Crystal, Space group, Case, measured, Functional, Remark, Result
Sr2HgB2O6, R-3m, -3% biaxial strain in the (0001) plane, -, r²SCAN, -, mean electron mass 0.38 electron masses
W2MoGeSi5, Cm, -, -, r²SCAN, doubtful: it includes the strain energy of another functional's geometry, energy of formation -0.28 eV per atom
Co3NiGeSi3, R3, +1.5% shear strain between [11-20] and [1-100], -, GGA-PBE, -, theoretical band gap 0.00 eV
HfSnS4, P-3m1, +1.6% biaxial strain in the (0001) plane, -, PBE+D3(BJ), -, volume 22.5 Å³ per atom
Al2CoRu, P4/mmm, +2.25% shear strain between [110] and [001], -, r²SCAN, -, mean distance to the nearest neighbour 2.481 Å; shortest distance from Co to its first shell of neighbours 2.466 Å; longest distance from Co to its first shell of neighbours 2.527 Å
Cd3Mg2O5, R3m, -, -, GGA-PBEsol, -, energy of formation -1.65 eV per atom
chromium phosphorus tetrasulfide (CrPS4), C2/m, -, -, rev-vdW-DF2, -, net moment 0.50 μB per atom
ReMo3S6Se2, Cm, +3% shear strain between [100] and [010], -, GFN1-xTB (tight binding), -, density of states within about 0.4 eV of the Fermi level 0.237 states/eV per atom
TaWS2Se2, P-3m1, -, -, PBE+D3(BJ), -, density 8.390 g/cm³; mean distance to the nearest neighbour 2.480 Å; lattice constant a 3.290 Å; lattice constant c 24.77 Å; mean distance from the Ta site to its 6 nearest neighbours 2.515 Å
SrSi6N8, Imm2, -, -, r²SCAN, -, mean electron mass 1.64 electron masses
TiSSe, -, free-standing 2D crystal, -, GGA-PBEsol, -, work function 5.53 eV
ZnGe2HfO5, P3m1, -, -, LDA, doubtful: it includes the strain energy of another functional's geometry, energy of formation -1.92 eV per atom
InCuAg, I4mm, +0.5% uniaxial strain along [001], -, MACE-MPA-0 (machine-learned potential), -, volume 17.4 Å³ per atom
MoZrN2, R-3m, -, -, MACE-MPA-0 (machine-learned potential), without LO-TO splitting, top optical phonon 430 cm⁻¹
Ga2B3P5, Imm2, +1.2% uniaxial strain along [001], -, HSE06@PBE, -, theoretical band gap 0.99 eV
Sn9Pb, C2, -, -, PBE+D3(BJ), -, volume 28.4 Å³ per atom
KScMo2O8, P-3m1, at 1.5 GPa, "KScMo2O8 (P-3m1) at ambient pressure: a = 5.774, c = 7.219 Å (X-ray diffraction), density = 3.21 g/cm³ (X-ray density)", GGA-PBEsol, -, lattice constant a 5.751 Å; lattice constant c 6.970 Å; density 3.361 g/cm³; mean distance to the nearest neighbour 1.867 Å; mean distance from the Sc site to its 6 nearest neighbours 2.070 Å
NbTa2TiC4, Cmmm, -0.8% biaxial strain in the (001) plane, -, LDA, -, longest distance from Ti to its first shell of neighbours 2.170 Å; strain normal to the (001) plane 0.474 %
AlSi2NbO8, I-4m2, -, -, MACE-MPA-0 (machine-learned potential), -, volume 10.1 Å³ per atom
Al5P4As, I-4, -, -, r²SCAN, -, volume 21.0 Å³ per atom
AlGaYN3, Cm, -, -, GGA-PBEsol, -, energy of formation -1.23 eV per atom
HgCd6Te7, R3m, "+3% uniaxial strain along [0001], other dimensions held", -, Stillinger-Weber (force field), -, "energy relative to the unstrained cell 6.732 meV/atom; uniaxial stress, positive in tension 2.093 GPa"
α-moly disilicide, I4/mmm, -, "a = 3.203, c = 7.887 Å (MoSi2 type), density = 6310 kg/m³ (294 K)", GGA-PBEsol, -, lattice constant a 3.189 Å; lattice constant c 7.817 Å; density 6.356 g/cm³; mean distance to the nearest neighbour 2.585 Å
CuGaOS, P3m1, -, -, GGA-PBE, doubtful, mean Fermi velocity 3.310 10⁵ m/s